Calculated properties

crystal	space group	experiment	method	result
YZnIn	P-62m, No. 189	-	r²SCAN	ρ 6.583 g/cm^3; mean NN distance 2.903 Å; a-axis length 7.196 Å; c 4.541 Å; minimum In–neighbor distance d<sub>min</sub> 2.790 Å
Pd<sub>4</sub>Cu<sub>3</sub>Pb	I4/mmm, No. 139	-	r²SCAN	ρ 11.62 g/cm^3; mean NN distance 2.644 Å; a-axis length 4.105 Å; c 13.96 Å; Pb-site bond length averaged over the 14 nearest neighbours 2.922 Å
RhCu<sub>5</sub>	P-3m1, No. 164	-	r²SCAN	ρ 9.691 g/cm^3; mean NN distance 2.530 Å; a-axis length 2.585 Å; c 12.46 Å; Rh-site bond length averaged over the 12 nearest neighbours 2.605 Å
La<sub>5</sub>Ag<sub>4</sub>Cd	P4/mmm, No. 123	-	r²SCAN	ρ 7.277 g/cm^3; mean NN distance 3.311 Å; a-axis length 3.824 Å; c 19.32 Å; Cd-site bond length averaged over the 8 nearest neighbours 3.389 Å
RuPt<sub>4</sub>Zn	P4/mmm, No. 123	-	PBEsol	ρ 18.24 g/cm^3; mean NN distance 2.664 Å; a-axis length 2.753 Å; c 11.37 Å; Ru-site bond length averaged over the 12 nearest neighbours 2.705 Å
Ti<sub>3</sub>Fe	P6<sub>3</sub>/mmc, No. 194	-	PBEsol	ρ 5.631 g/cm^3; mean NN distance 2.532 Å; a-axis length 5.825 Å; c 4.003 Å; Ti-site bond length averaged over the 12 nearest neighbours 2.779 Å
HfCo<sub>2</sub>P<sub>2</sub>	I4/mmm, No. 139	-	PBEsol	ρ 9.712 g/cm^3; mean NN distance 2.305 Å; a-axis length 3.652 Å; c 9.188 Å; Hf-site bond length averaged over the 16 nearest neighbours 2.872 Å
YAl2BP4	Imm2	-	r²SCAN	ρ 2.843 g/cm^3; mean NN distance 2.226 Å; a-axis length 3.893 Å; lattice parameter b 11.88 Å; c 7.012 Å; Y-site bond length averaged over the 5 nearest neighbours 2.725 Å
SrClI	C2/m, No. 12	SrClI (phase not stated): density 4.1 g/cm³ (Eu2+-doped)	r2SCAN+D3(BJ)	ρ 3.823 g/cm^3; mean NN distance 3.034 Å; a-axis length 11.46 Å; lattice parameter b 4.776 Å; c 8.147 Å; conventional unit cell angle β 103.1 degrees
NbIr<sub>4</sub>Al	F-43m, No. 216	-	r²SCAN	ρ 15.52 g/cm^3; mean NN distance 2.701 Å; a-axis length 7.245 Å; Ir-site bond length averaged over the 6 nearest neighbours 2.562 Å
CoNi<sub>2</sub>Pd	P4/mmm, No. 123	-	PBEsol	ρ 10.19 g/cm^3; mean NN distance 2.461 Å; a-axis length 2.563 Å; c 7.014 Å; Ni-site bond length averaged over the 12 nearest neighbours 2.537 Å
Ga<sub>5</sub>N<sub>2</sub>PBi<sub>2</sub>	R3m, No. 160	-	r²SCAN	ρ 6.843 g/cm^3; mean NN distance 2.258 Å; a-axis length 3.283 Å; c 64.39 Å; Bi-site bond length averaged over the 4 nearest neighbours 3.151 Å
NbAlMo6	P4/mmm	-	r²SCAN	ρ 9.128 g/cm^3; mean NN distance 2.731 Å; a-axis length 4.461 Å; c 6.357 Å; Al-site bond length averaged over the 8 nearest neighbours 2.754 Å
Ni<sub>2</sub>Co<sub>3</sub>Ge	P-3m1, No. 164	-	PBEsol	ρ 9.431 g/cm^3; mean NN distance 2.375 Å; a-axis length 3.926 Å; c 4.837 Å; Ni-site bond length averaged over the 14 nearest neighbours 2.564 Å
Ru<sub>3</sub>Ir	Immm, No. 71	-	r²SCAN	ρ 14.35 g/cm^3; mean NN distance 2.562 Å; a-axis length 2.695 Å; lattice parameter b 4.510 Å; c 9.434 Å; Ru-site bond distance averaged over the first neighbor shell 2.794 Å
Sc<sub>3</sub>MoCo<sub>4</sub>	P4/mmm, No. 123	-	r²SCAN	ρ 6.449 g/cm^3; mean NN distance 2.651 Å; a-axis length 3.096 Å; c 12.53 Å; Mo-site bond length averaged over the 8 nearest neighbours 2.590 Å